Computed values

- Si(110) with a single hydrogen atom chemisorbed on each first-layer silicon atom, etch step (*Si)(*SiH)SiF2 + HF(g) → (*SiH)SiF3 + *SiH (HF breaking the Si-Si back bond; once the site has reacted with 1 HF), in-plane cell area of 1.25 nm²: transition-state theory on HSE06-D3(BJ)//r²SCAN+rVV10 with a ωB97M-V cluster correction (remark: r2SCAN+rVV10 missed its lab check on barriers; a higher saddle may lie on the way) log10 of the rate of crossing the barrier in s⁻¹ (from the gas at 1 Torr, per free site, 25 °C) -16.9, log10 of the rate of crossing the barrier in s⁻¹ (from the gas at 1 Torr, per free site, 250 °C) -8.5, log10 of the rate of crossing the barrier in s⁻¹ (from the gas at 1 Torr, per free site, 600 °C) -4.0, log10 of the rate constant of crossing the barrier in s⁻¹ (from the adsorbed state, 25 °C) -11.1, log10 of the rate constant of crossing the barrier in s⁻¹ (from the adsorbed state, 250 °C) -1.4
- clean Ge(001)-2×1, reaction C2H2(g) → C2H2* (addition to dangling bonds; one C atom bonds to each site) at the two atoms of one dimer (bare Ge and bare Ge), 2.56 nm² cell: transition-state theory on rev-vdW-DF2//r²SCAN+rVV10 (remark: r2SCAN+rVV10 missed its lab check on barriers) log10 of the rate of crossing the barrier in s⁻¹ (from the gas at 1 Torr, per free site, 300 °C) 4.2, log10 of the rate of crossing the barrier in s⁻¹ (from the gas at 1 Torr, per free site, 400 °C) 4.0, log10 of the rate of crossing the barrier in s⁻¹ (from the gas at 1 Torr, per free site, 500 °C) 3.8, log10 of the rate constant of crossing the barrier in s⁻¹ (from the adsorbed state, 300 °C) 10.2, log10 of the rate constant of crossing the barrier in s⁻¹ (from the adsorbed state, 400 °C) 10.5, log10 of the rate constant of crossing the barrier in s⁻¹ (from the adsorbed state, 500 °C) 10.7
- Si₀.₅Ge₀.₅(001)-2×1 with H surface coverage, in-plane lattice constant fixed to that of Si (ε = −2.0%), reaction SiCl2(g) + H* → SiHCl2* (insertion in a surface bond) at a surface Si atom, surface supercell of 2.36 nm²: transition-state theory on RPBE//r²SCAN+rVV10 (remark: not checked against measurements; one random arrangement of the alloy) log10 of the rate of crossing the barrier in s⁻¹ (from the gas at 1 Torr, per free site, 400 °C) -4.6, log10 of the rate of crossing the barrier in s⁻¹ (from the gas at 1 Torr, per free site, 600 °C) -3.2, log10 of the rate of crossing the barrier in s⁻¹ (from the gas at 1 Torr, per free site, 800 °C) -2.3, log10 of the rate of crossing the barrier in s⁻¹ (from the gas at 1 Torr, per free site, 1000 °C) -1.6
- α-quartz SiO2(0001) with 9.7 geminal silanols per nm², etch step (*O)2Si(OH)2 + HF(g) → (*O)2SiF(OH) + H2O(g) (HF replacing OH), 1.44 nm² cell: transition-state theory on rev-vdW-DF2//r²SCAN+rVV10 (remark: r2SCAN+rVV10 missed its lab check on barriers) log10 of the rate of crossing the barrier in s⁻¹ (from the gas at 1 Torr, per free site, 25 °C) -5.9, log10 of the rate of crossing the barrier in s⁻¹ (from the gas at 1 Torr, per free site, 250 °C) -2.5, log10 of the rate of crossing the barrier in s⁻¹ (from the gas at 1 Torr, per free site, 600 °C) -0.6, log10 of the rate constant of crossing the barrier in s⁻¹ (from the adsorbed state, 25 °C) -4.3, log10 of the rate constant of crossing the barrier in s⁻¹ (from the adsorbed state, 250 °C) 2.8, log10 of the rate constant of crossing the barrier in s⁻¹ (from the adsorbed state, 600 °C) 6.5